Calculated properties

We ran r²SCAN on Ga replacing Pt in HfRhPtZn intermetallic in I$\bar{4}$m2 (sublattice concentration 1/8) and found that its substitutional energy is 2.10 eV. We ran r²SCAN on the (100) facet of barium nickel tin germanide BaNiSnGe$_{2}$ in I4mm (t$_{film}$ = 6.9 Å) and found that its surface energy is 0.70 J/m^2. We ran SOGGA on the strontium indium phosphide SrIn$_{2}$P$_{2}$ in R$\bar{3}$m (remark: doubtful: it includes the strain energy of another functional's geometry) and found that its heat of formation is -0.56 eV/atom. We ran HSE06 on RbICl in P-1 and found that its volume per atom is 42.9 A^3/atom.